Calculated properties

Task: estimate the DFT-PBEsol result for Ru2ZrSc (space group Fm-3m).
Answer: D(E) averaged from about 0.2 eV below to about 0.2 eV above EF 0.412 states/eV per atom, mean magnitude of the group velocity on the Fermi surface 6.790 10⁵ m/s, unscreened plasma energy averaged over polarisation directions 5.827 eV and mean ρ0 × λ over crystal directions 10.96 10⁻¹⁶ Ω m²

Q: What does DFT (LDA) give for AuBaO2 (space group P6_3/mmc) (under +1.12% shear between [0001] and [11-20])?
A: The D(E) averaged from about 0.2 eV below to about 0.2 eV above EF is 1.507 states/eV per atom.

Q: What does WC give for SnCuLi2 (space group F-43m)?
A: The D(E) averaged from about 0.2 eV below to about 0.2 eV above EF is 0.255 states/eV per atom and the mean magnitude of the group velocity on the Fermi surface is 10.02 10⁵ m/s.

Q: What does HISS give for Au3RhHf2 (space group P4mm) (+1% strain along the [110] axis, no transverse cell relaxation)?
A: The D(E) averaged from about 0.2 eV below to about 0.2 eV above EF is 0.325 states/eV per atom, the energy difference ΔE with respect to the unstrained lattice is 1.813 meV atom⁻¹ and the uniaxial stress σ (positive in tension) is 3.203 GPa.

Q: What does optB88-vdW give for Mo3Hf (space group P4/mmm)?
A: The D(E) averaged from about 0.2 eV below to about 0.2 eV above EF is 0.748 states/eV per atom and the mean magnitude of the group velocity on the Fermi surface is 6.079 10⁵ m/s.

Task: estimate the rVV10 result for Ti2TaS5Se (space group P3m1).
Answer: D(E) averaged from about 0.2 eV below to about 0.2 eV above EF 0.536 states/eV per atom, isotropic shear modulus μ (Hill approximation) 23.41 GPa, E_Hill 60.35 GPa, elastic constant C11 154.6 GPa, elastic constant C12 52.34 GPa and elastic constant C13 13.50 GPa

Task: estimate the mBEEF result for CdNiYSi2 (space group I-4m2) (at the lattice parameters of YNiZnSi2).
Answer: D(E) averaged from about 0.2 eV below to about 0.2 eV above EF 0.214 states/eV per atom

Task: estimate the DFT-HSE06 result for Al7Co (space group P2/m) (at the lattice parameters of AgAl7).
Answer: D(E) averaged from about 0.2 eV below to about 0.2 eV above EF 0.383 states/eV per atom